DFT results

Q: What does r²SCAN give for PtIr5La8 in I-4?
A: The density of states at the Fermi energy including spin-orbit interaction is 0.47 per eV per atom and the SOC-corrected cohesive energy is 5.65 eV/atom.

Q: What does r²SCAN+rVV10 give for AuYS2 in P63/mmc?
A: The minimum Au–S interatomic distance is 2.28 angstrom and the minimum Y–S interatomic distance is 2.73 angstrom.

Q: What does HSE give for Mn2Rb3Br4Cl3 in Immm?
A: The calculated direct band gap is 5.15 eV.

Q: What does r²SCAN+rVV10 give for Mo6BaTe3S3 in P-6?
A: The single-crystal elastic constant C11 is 59.0 GPa, the single-crystal elastic constant C12 is 22.7 GPa, the single-crystal elastic constant C13 is 20.7 GPa, the single-crystal elastic constant C33 is 242 GPa and the single-crystal elastic constant C44 is 27.0 GPa.

Task: estimate the r²SCAN result for SrCuAgAs2 in P4/nmm.
Answer: mean Sr Bader volume 18.9 Å^3, mean Cu Bader volume 14.8 Å^3, mean Ag Bader volume 20.9 Å^3 and mean As Bader volume 24.0 Å^3

Q: What does r²SCAN give for AlCsO2 in Fd-3m?
A: The average electron effective mass is 0.36 mₑ.

Task: estimate the r²SCAN result for Co2TiSc in Fm-3m.
Answer: calculated band gap 0.0 eV

Task: estimate the r²SCAN result for Pt4TiSc3 in I4/mmm.
Answer: real permittivity ε′ at 633 nm -9.0 and imaginary part of the relative permittivity at 633 nm 8.4